| Compound | Case | Functional | Remark | Result |
|---|---|---|---|---|
| all-amorphous HfO₂-on-InGa₃Zn₂O₈ stack | added C atom (bonded to 1 H at 1.10 Å, 2 O at 1.39 to 1.42 Å and 1 Ga at 2.04 Å; 0.9 Å into the amorphous InGa3Zn2O8 from the interface) at C on O's site with added H (charge +3; 0.7 Å into the amorphous InGa3Zn2O8 from the interface) in a stack | HSE06 ΔSCF | atoms' shifts narrowly missed their lab check; one small model of the interface; includes a wider rearrangement of the stack; atoms move off their sites; a lower structure may be missing | core-level C 1s binding energy (from the valence band maximum of amorphous InGa3Zn2O8, calibrated to one measured line) 284.37 eV |
| Mo(110), with half a layer of O in threefold hollows (2×1) | C atom (in C5H7O2; bonded to H and 2 C) of reacted acetylacetone (enol) (split into C5H7O2 (on Mo) and H (on Mo)), coverage 0.89 per nm² | RPBE ΔSCF on r2SCAN+rVV10 geometries | its lab check passed, but had no case like this; other products may be lower | core-level C 1s binding energy (from the Fermi level, calibrated to one measured line) 284.17 eV |
| Ir(111), with a quarter layer of O in fcc hollows (2×2) | C atom (bonded to 3 H and C; 2.4 Å above the adsorbate-free surface's top heavy atom) of intact adsorbed C2H6, coverage 0.98 per nm² | PBEsol ΔSCF on r2SCAN+rVV10 geometries | - | core-level C 1s binding energy (from the Fermi level, calibrated to one measured line) 283.85 eV |
| clean monoclinic ZrO₂(-111) slab | C atom (bonded to 3 H and C; one of 4 alike) of intact adsorbed Hf(NEtMe)4, at a coverage of 0.75/nm² | PBEsol ΔSCF on r2SCAN+rVV10 geometries | its lab check passed, but had no case like this | core-level C 1s binding energy (from the vacuum level of the adsorbate-free surface, calibrated to one measured line) 289.80 eV |
| hydroxylated anatase TiO2(001), with 4.7 terminal OH per nm² | C atom (in C9H21O6Ti; bonded to 3 H and C; one of 6 alike) of the adsorbed product of the step O-Ti(OiPr)3* + O3 → O-Ti(OiPr)2(OCMe2-OOOH)* (earlier: Ti(OiPr)4 binds at O-H and loses OiPr as iPrOH), coverage 0.78 per nm² | HSE06 ΔSCF on r2SCAN+rVV10 geometries | its lab check passed, but had no case like this; the real surface's full reconstruction is left out; the product may have lower forms | core-level C 1s binding energy (from the vacuum level of the adsorbate-free surface, calibrated to one measured line) 289.95 eV |
| a-HfO₂ (6.7 OH/nm²) | C atom (bonded to 3 H and C) of intact adsorbed BuNH2, at a coverage of 0.84/nm² | r2SCAN ΔSCF on r2SCAN+rVV10 geometries | its lab check passed, but had no case like this; one small patch, and a learned potential made the glass | core-level C 1s binding energy (from the vacuum level of the adsorbate-free surface, calibrated to one measured line) 289.84 eV |
| hydroxylated α-Al2O3(0001), with 15.3 bridging OH per nm² | C atom (in C4H12NSi; bonded to 2 H, N and C; one of 2 alike) of the adsorbed product of the step O-H* + SiH2(NEt2)2 → O-SiH2(NEt2)* + HNEt2, coverage 0.73 per nm² | r2SCAN ΔSCF on r2SCAN+rVV10 geometries | its lab check passed, but had no case like this; the product may have lower forms | core-level C 1s binding energy (from the vacuum level of the adsorbate-free surface, calibrated to one measured line) 290.14 eV |
| β-Si3N4(0001) with 6.0 NH2 and 6.0 NH per nm² | C atom (in C6O6W; bonded to O and W; one of 5 alike) of reacted W(CO)6 (turned into C6H2NO6W (with NH2 from the slab, on Si)), coverage 0.67 per nm² | PBEsol ΔSCF on r2SCAN+rVV10 geometries | its lab check passed, but had no case like this; other products may be lower | core-level C 1s binding energy (from the vacuum level of the adsorbate-free surface, calibrated to one measured line) 290.75 eV |
| amorphous SiO₂ after drying, with 1.4 free OH/nm² and exposed, strained Si centers | C atom (in C3H7O; bonded to 3 H and C; one of 2 alike) of reacted iPrOH (split into C3H7O (on Si) and H (on O)), at a coverage of 0.69/nm² | r2SCAN ΔSCF on r2SCAN+rVV10 geometries | its lab check passed, but had no case like this; one small patch, and a learned potential made the glass; the surface is metastable, as it has a lower form; other products may be lower | core-level C 1s binding energy (from the vacuum level of the adsorbate-free surface, calibrated to one measured line) 290.39 eV |
| bare CoSi2(111), ending in a Si-Co-Si trilayer | C atom (in C6H18N3Si; bonded to 3 H and N; one of 6 alike) of reacted SiH(NMe2)3 (split into C6H18N3Si (on Co and Si) and H (on Co)), coverage 0.91 per nm² | r2SCAN ΔSCF on r2SCAN+rVV10 geometries | its lab check passed, but had no case like this; other products may be lower | core-level C 1s binding energy (from the Fermi level, calibrated to one measured line) 285.92 eV |
| pristine Ru(0001) | C atom (in C4H10NSi; bonded to 2 H, N and C; one of 2 alike) of reacted SiH3(NEt2) (split into C4H10NSi (on Ru) and 3 × H (on Ru)), at a coverage of 0.99/nm² | PBEsol ΔSCF on r2SCAN+rVV10 geometries | its lab check passed, but had no case like this; other products may be lower | core-level C 1s binding energy (from the Fermi level, calibrated to one measured line) 285.32 eV |
| bare Si(100), with buckled dimers (p(2×2)) | C atom (bonded to H and 2 C, and to Si of the surface; one of 2 alike) of intact adsorbed thiophene, coverage 0.85 per nm² | r2SCAN ΔSCF on r2SCAN+rVV10 geometries | its lab check passed, but had no case like this | core-level C 1s binding energy (from the vacuum level of the adsorbate-free surface, calibrated to one measured line) 289.21 eV |
| clean GaAs(110) | C atom (bonded to 3 H and Si; one of 3 alike) of intact adsorbed SiMe3(NMe2), at a coverage of 0.74/nm² | r2SCAN ΔSCF on r2SCAN+rVV10 geometries | its lab check passed, but had no case like this | core-level C 1s binding energy (from the vacuum level of the adsorbate-free surface, calibrated to one measured line) 289.58 eV |
| clean RuAl(110) | C atom (in C8H24N4Ta; bonded to 3 H and N; one of 8 alike) of reacted Ta(NMe2)5 (split into C8H24N4Ta (on Al and Ru), C2H5N (on Al and Ru) and H (on Ru)), at a coverage of 1.00/nm² | RPBE ΔSCF on r2SCAN+rVV10 geometries | its lab check passed, but had no case like this; other products may be lower | core-level C 1s binding energy (from the Fermi level, calibrated to one measured line) 285.45 eV |
| bare Co(0001) | C atom (in C6H15NSi; bonded to H, N and 2 C; one of 2 alike) of reacted SiH3(NiPr2) (split into C6H15NSi (on Co) and 2 × H (on Co)), coverage 1.19 per nm² | r2SCAN ΔSCF on r2SCAN+rVV10 geometries | its lab check passed, but had no case like this; other products may be lower; the hole is probably overscreened in this small cell | core-level C 1s binding energy (from the Fermi level, calibrated to one measured line) 285.98 eV |
| a-InGaZnO₄ (6.9 OH/nm²) | C atom (bonded to O, and to O and Ga of the surface) of intact adsorbed CO, at a coverage of 0.86/nm² | PBEsol ΔSCF on r2SCAN+rVV10 geometries | its lab check passed, but had no case like this; one small patch, and a learned potential made the glass; the surface is metastable, as it has a lower form; at best metastable, as a reacted form is lower; a bond of the surface opens; less sure, as electrons probably drifted into a level that the hole pulls down | core-level C 1s binding energy (from the vacuum level of the adsorbate-free surface, calibrated to one measured line) 292.25 eV |
| gaseous bis(tert-butylamino)silane (SiH2(NHtBu)2) | C atom (bonded to 3 H and C; one of 6 alike), molecule in isolation | RPBE ΔSCF on r2SCAN+rVV10 geometries | - | core-level C 1s binding energy (from the vacuum level, calibrated to one measured line) 290.11 eV; core-level C 1s binding-energy shift (relative to C bonded to 4 H in gaseous CH4) -0.73 eV |
| bare NiSi (010) substrate (Pnma axes, b < a, c) | C atom (bonded to O and Co, and to Ni of the surface) of intact adsorbed Co(CO)3(NO), at a coverage of 0.89/nm² | RPBE ΔSCF on r2SCAN+rVV10 geometries | its lab check passed, but had no case like this; the thin slab distorts; the surface is metastable, as it has a lower form; partly dissociated, with a bond stretched by over 18%; a bond of the surface opens | core-level C 1s binding energy (from the Fermi level, calibrated to one measured line) 285.80 eV |
| bare Rh(111) | C atom (bonded to 2 H and C, and to Rh of the surface; one of 2 alike) of intact adsorbed C2H4, coverage 1.01 per nm² | RPBE ΔSCF on r2SCAN+rVV10 geometries | - | core-level C 1s binding energy (from the Fermi level, calibrated to one measured line) 283.80 eV |
| clean NiAl(110) | C atom (bonded to H, 2 C and Mg; one of 5 alike) of intact adsorbed MgCp2, at a coverage of 1.08/nm² | PBEsol ΔSCF on r2SCAN+rVV10 geometries | its lab check passed, but had no case like this; partly dissociated, with a bond stretched by over 18% | core-level C 1s binding energy (from the Fermi level, calibrated to one measured line) 284.28 eV |
| gaseous 1-methoxy-2-methyl-2-propanol (Hmmp) | C atom (bonded to O and 3 C), molecule in isolation | PBEsol ΔSCF on r2SCAN+rVV10 geometries | - | core-level C 1s binding energy (from the vacuum level, calibrated to one measured line) 292.18 eV; core-level C 1s binding-energy shift (relative to C bonded to 4 H in gaseous CH4) 1.34 eV |
| hydroxylated β-Ga2O3(010), with 5.8 terminal OH and 5.8 bridging OH per nm² | C atom (in C6H18HfN3; bonded to 3 H and N; one of 6 alike) of the adsorbed product of the step O-H* + Hf(NMe2)4 → O-Hf(NMe2)3* + HNMe2, coverage 0.73 per nm² | HSE06 ΔSCF on r2SCAN+rVV10 geometries | its lab check passed, but had no case like this; the product may have lower forms | core-level C 1s binding energy (from the vacuum level of the adsorbate-free surface, calibrated to one measured line) 290.09 eV |
| clean TiN(100) | C atom (bonded to 3 H and C) of intact adsorbed EtI, at a coverage of 0.86/nm² | RPBE ΔSCF on r2SCAN+rVV10 geometries | its lab check passed, but had no case like this | core-level C 1s binding energy (from the Fermi level, calibrated to one measured line) 286.16 eV |
| gaseous bis(acetylacetonato)zinc (Zn(acac)2) | C atom (bonded to 3 H and C; one of 4 alike), molecule in isolation | PBEsol ΔSCF on r2SCAN+rVV10 geometries | its lab check passed, but lacked some of these elements | core-level C 1s binding energy (from the vacuum level, calibrated to one measured line) 290.62 eV; core-level C 1s binding-energy shift (relative to C bonded to 4 H in gaseous CH4) -0.22 eV |
| hydroxylated (111)-oriented slab of bixbyite Y₂O₃ with 3.1 bridged OH groups per nm² | C atom (in C2H5S; bonded to 3 H and C) of the adsorbed product of the step OH* + EtSH → SEt* + H2O, at a coverage of 0.52/nm² | PBEsol ΔSCF on r2SCAN+rVV10 geometries | its lab check passed, but had no case like this; the product may have lower forms | core-level C 1s binding energy (from the vacuum level of the adsorbate-free surface, calibrated to one measured line) 289.37 eV |
| clean AlN(10-10) | C atom (in C2H3O2; bonded to 3 H and C) of reacted acetic acid (split into C2H3O2 (on Al) and H (on N)), at a coverage of 1.08/nm² | PBEsol ΔSCF on r2SCAN+rVV10 geometries | its lab check passed, but had no case like this; other products may be lower | core-level C 1s binding energy (from the vacuum level of the adsorbate-free surface, calibrated to one measured line) 290.83 eV |